At the a collision-limit estimate on PBE0-D3(BJ) level, the gas-phase reaction Si(iPr)Cl3 → SiCl3 + iPr (remark: not checked against measurements) shows an upper-limit estimate of log10(k∞ / s⁻¹) at T = 200 °C of -18.2, an upper-limit estimate of log10(k∞ / s⁻¹) at T = 300 °C of -11.5 and an upper-limit estimate of log10(k∞ / s⁻¹) at T = 400 °C of -6.8.